Computed values

PBEsol on r2SCAN geometries gives W_Cu in a-Cu₅₀Ta₅₀ (unweighted average over sites) (remark: the same calculation in r2SCAN missed its lab check; a learned potential made the glass; only 1 site gave a value; sites were chosen for an easy hop of the host's atom) a Q − Q_self for the vacancy hop, with Cu as the self-diffusing atom (barrier difference less binding) of 0.14 eV.